DFT results

Compound & Case & Functional & Remark & Result \\
\hline
amorphous HfSiO4 & reaction Hf-O + NH3 → Hf-NH2 + H-O of one molecule with one Hf-O bond, at one 2.11 Å bond picked as typical, with the attacked Hf bonded to 6 O, and the leaving O to 1 Si and 2 Hf at angles of 92° and 135° to the bond, before the molecule comes & r2SCAN+rVV10 & a learned potential made the glass & Bader charge on the attacked Hf atom 2.69 e; Bader charge of the leaving oxygen -1.49 e \\
Hf$_2$Si$_2$O$_5$N$_2$ with an amorphous structure & reaction Hf-N + NH3 → Hf-NH2 + H-N of one molecule with one Hf-N bond, at one 2.01 Å bond picked for a low transition state and for a low product, with the attacked Hf bonded to 4 O and 2 N, and the leaving N to 2 Si and 1 Hf at angles of 121° and 138° to the bond, before the molecule comes & r2SCAN+rVV10 & a learned potential made the glass & Bader charge on the attacked Hf atom 2.55 e; Bader charge of the leaving nitrogen -2.10 e \\